ordered RbCaAs0.5Sb0.5 in P4mm, +1.5% biaxial strain in the (001) plane, other dimensions held
functional: PBEsol
energy relative to the unstrained cell: 2.210 meV/atom
mean in-plane stress, positive in tension: 0.666 GPa